Computed values

transition-state theory on ωB97M-V//r2SCAN+rVV10 gives the reaction N-H* + Ru(EtCp)2 → N-Ru(EtCp)* + EtCpH (Ru(EtCp)2 = bis(ethylcyclopentadienyl)ruthenium) at a full inhibitor layer of methanesulfonic acid (bound by MeSO3H + NH2* → CH3SO3* + NH3; 3.4 per nm²), less one molecule per cell, on a-Si$_{3}$N$_{4}$ slab terminated by NH$_{2}$ (4.3 nm⁻²) and NH (4.3 nm⁻²) (A = 1.16 nm², P = 10 Pa) (remark: not checked against measurements; a spectator ligand has slipped on or left its metal; an unconfirmed saddle; its edge-sharing tetrahedra may be unusually reactive; one patch of a glass that a learned potential made; the separated products may be too high; the slab has a lower form; with estimated vibrations) a log10 of the net rate per site in s⁻¹, ignoring competing reactions (150 °C) of -34.2, a log10 of the net rate per site in s⁻¹, ignoring competing reactions (250 °C) of -28.0 and a log10 of the net rate per site in s⁻¹, ignoring competing reactions (350 °C) of -23.7.
transition-state theory on r2SCAN+rVV10 predicts that the reaction O-H* + HfI4 → O-HfI3* + HI at a full inhibitor layer of (dimethylamino)trimethylsilane (bound by SiMe3(NMe2) + H* → SiC3H9* + C2H7N; 2.8 per nm²) on amorphous SiO2 with 4.1 OH per nm² (1.45 nm² cell, gas at 10 Pa) (remark: not checked against measurements; an unconfirmed saddle; one patch of a glass that a learned potential made; the slab has a lower form; with estimated vibrations) has a log10 of the net rate per site in s⁻¹, ignoring competing reactions (150 °C) of -18.7, a log10 of the net rate per site in s⁻¹, ignoring competing reactions (250 °C) of -15.4 and a log10 of the net rate per site in s⁻¹, ignoring competing reactions (350 °C) of -13.0.
transition-state theory on rev-vdW-DF2//r2SCAN+rVV10 predicts that the reaction [C2H5O]* + Ru(tmm)(CO)3 → [C2H5O]Ru(tmm)(CO)2* + CO (Ru(tmm)(CO)3 = tricarbonyl(trimethylenemethane)ruthenium) at a full inhibitor layer of ethanol (bound by EtOH + OH* → C2H5O* + H2O; 5.4 per nm²), less one molecule per cell, on amorphous Al$_{2}$O$_{3}$ with 7.2 OH per 100 Å² of surface (A = 1.11 nm², P = 10 Pa) (remark: not checked against measurements; a spectator ligand has slipped on or left its metal; from a constrained structure, not a true saddle; one patch of a glass that a learned potential made; the separated products may be too high; the slab has a lower form; the true top may be higher; with estimated vibrations) has a log10 of the net rate per site in s⁻¹, ignoring competing reactions (150 °C) of -22.1, a log10 of the net rate per site in s⁻¹, ignoring competing reactions (250 °C) of -18.2 and a log10 of the net rate per site in s⁻¹, ignoring competing reactions (350 °C) of -15.5.
transition-state theory on r2SCAN+rVV10 predicts that the reaction RuCp2 → C10H9Ru* + H* (by C-H scission; RuCp2 = bis(cyclopentadienyl)ruthenium) at a full inhibitor layer of acetylacetone (enol) (bound by Hacac → C5H7O2* + ½ H2; 2.7 per nm²), less one molecule per cell, on Cu(111) (clean surface) (A = 1.48 nm², P = 10 Pa) (remark: not checked against measurements; assumes that the H is carried off; the inhibitors move aside, over an unknown barrier; with estimated vibrations) has a log10 of the net rate per site in s⁻¹, ignoring competing reactions (150 °C) of -2.7, a log10 of the net rate per site in s⁻¹, ignoring competing reactions (250 °C) of -2.2 and a log10 of the net rate per site in s⁻¹, ignoring competing reactions (350 °C) of -1.7.
transition-state theory on r2SCAN+rVV10 predicts that the reaction O-H* + butanal → O-(butanal·H)* on amorphous HfO$_{2}$ with 6.7 OH per 100 Å² of surface (A = 1.19 nm², P = 10 Pa) (remark: this method missed its lab check on sticking probabilities; includes a surface proton's move; one patch of a glass that a learned potential made; other bonds change too; the product can fall back, so it assumes a further step that takes 1 s; with estimated vibrations) has a log10 of the net rate per site in s⁻¹, ignoring competing reactions (150 °C) of -6.0, a log10 of the net rate per site in s⁻¹, ignoring competing reactions (250 °C) of -7.2, a log10 of the net rate per site in s⁻¹, ignoring competing reactions (350 °C) of -8.2 and a log10 of the net rate per site in s⁻¹, ignoring competing reactions (450 °C) of -9.0.
transition-state theory on optB88-vdW//r2SCAN+rVV10 gives the reaction aniline → NHPh* + H* (by N-H scission, opening one of the surface's Si-Si bonds) on Si(110) surface with each topmost Si atom capped by one hydrogen atom (A = 1.25 nm², P = 10 Pa) (remark: r2SCAN+rVV10 missed its lab check on sticking probabilities; the product can fall back, so it assumes a further step that takes 1 s) a log10 of the net rate per site in s⁻¹, ignoring competing reactions (150 °C) of -11.6, a log10 of the net rate per site in s⁻¹, ignoring competing reactions (250 °C) of -10.6, a log10 of the net rate per site in s⁻¹, ignoring competing reactions (350 °C) of -11.0 and a log10 of the net rate per site in s⁻¹, ignoring competing reactions (450 °C) of -11.3.
transition-state theory on r2SCAN+rVV10 predicts that the reaction O-[C3H9Si]* + MoCl5 → O-MoCl4* + [C3H9Si]Cl at a full inhibitor layer of (dimethylamino)trimethylsilane (bound by SiMe3(NMe2) + H* → SiC3H9* + C2H7N; 3.9 per nm²) on amorphous Ta$_{2}$O$_{5}$ with 4.7 OH per 100 Å² of surface (A = 1.27 nm², P = 10 Pa) (remark: not checked against measurements; a higher saddle may lie on the way; an unconfirmed saddle; one patch of a glass that a learned potential made; other bonds change too; the slab has a lower form; with estimated vibrations) has a log10 of the net rate per site in s⁻¹, ignoring competing reactions (250 °C) of -23.4, a log10 of the net rate per site in s⁻¹, ignoring competing reactions (400 °C) of -18.2 and a log10 of the net rate per site in s⁻¹, ignoring competing reactions (550 °C) of -14.8.
transition-state theory on optB88-vdW//r2SCAN+rVV10 gives the reaction C2H3O* + H2 → C2H4O + H* at a full inhibitor layer of acetic acid (bound by AcOH → C2H3O* + O* + ½ H2; 3.9 per nm²) on Mo(110) (clean surface) (A = 1.54 nm², P = 10 Pa) (remark: r2SCAN+rVV10 missed its lab check on layers' densities and losses; the loss may only thin the layer) a log10 of the net rate per site in s⁻¹, ignoring competing reactions (150 °C) of -4.7, a log10 of the net rate per site in s⁻¹, ignoring competing reactions (250 °C) of -2.6, a log10 of the net rate per site in s⁻¹, ignoring competing reactions (350 °C) of -1.6 and a log10 of the net rate per site in s⁻¹, ignoring competing reactions (450 °C) of -1.0.
transition-state theory on r2SCAN+rVV10 gives the reaction [C2H3O2]* + Mo(NMe2)4 → NMe2* + [C2H3O2]Mo(NMe2)3* (Mo(NMe2)4 = tetrakis(dimethylamido)molybdenum) at a full inhibitor layer of acetic acid (bound by AcOH → C2H3O2* + ½ H2; 7.4 per nm²), less one molecule per cell, on W(110) (clean surface) (A = 1.48 nm², P = 10 Pa) (remark: not checked against measurements; a structure isn't fully relaxed; from a constrained structure, not a true saddle; the final products' energy is unknown; with estimated vibrations) a log10 of the net rate per site in s⁻¹, ignoring competing reactions (150 °C) of -75.5, a log10 of the net rate per site in s⁻¹, ignoring competing reactions (250 °C) of -62.3 and a log10 of the net rate per site in s⁻¹, ignoring competing reactions (350 °C) of -53.2.
transition-state theory on optB88-vdW//r2SCAN+rVV10 gives the reaction C4H9S* + H2O → BuSH + OH* at a full inhibitor layer of butanethiol (bound by BuSH + OH* → C4H9S* + H2O; 2.7 per nm²) on amorphous TiO$_{2}$ with 4.1 OH per 100 Å² of surface (A = 1.46 nm², P = 10 Pa) (remark: r2SCAN+rVV10 missed its lab check on layers' densities and losses; one patch of a glass that a learned potential made; the loss may only thin the layer) a log10 of the net rate per site in s⁻¹, ignoring competing reactions (150 °C) of 3.1, a log10 of the net rate per site in s⁻¹, ignoring competing reactions (250 °C) of 2.9, a log10 of the net rate per site in s⁻¹, ignoring competing reactions (350 °C) of 2.7 and a log10 of the net rate per site in s⁻¹, ignoring competing reactions (450 °C) of 2.5.
transition-state theory on optB88-vdW//r2SCAN+rVV10 predicts that the reaction Hf(OtBu)4 → C16H35HfO4* + H* (by C-H scission; Hf(OtBu)4 = tetrakis(tert-butoxo)hafnium) at a full inhibitor layer of butanethiol (bound by BuSH → C4H9S* + ½ H2; 5.7 per nm²), less one molecule per cell, on bare Ru(0001) (1.57 nm² cell, gas at 10 Pa) (remark: not checked against measurements; assumes that the H is carried off; with estimated vibrations) has a log10 of the net rate per site in s⁻¹, ignoring competing reactions (150 °C) of -16.2, a log10 of the net rate per site in s⁻¹, ignoring competing reactions (250 °C) of -14.2 and a log10 of the net rate per site in s⁻¹, ignoring competing reactions (350 °C) of -12.8.
transition-state theory on optB88-vdW//r2SCAN+rVV10 predicts that the reaction C6H6N* + H2O → aniline + OH* at a full inhibitor layer of aniline (bound by aniline + OH* → C6H6N* + H2O; 3.6 per nm²) on wurtzite-type CoO(0001) surface with a bridging OH coverage of 5.7 nm⁻² (model of the native oxide of Co) (A = 1.40 nm², P = 10 Pa) (remark: r2SCAN+rVV10 missed its lab check on layers' densities and losses; includes a rearrangement of the surface; this method nearly closes the oxide's gap) has a log10 of the net rate per site in s⁻¹, ignoring competing reactions (150 °C) of 0.4, a log10 of the net rate per site in s⁻¹, ignoring competing reactions (250 °C) of 1.5, a log10 of the net rate per site in s⁻¹, ignoring competing reactions (350 °C) of 2.3 and a log10 of the net rate per site in s⁻¹, ignoring competing reactions (450 °C) of 2.8.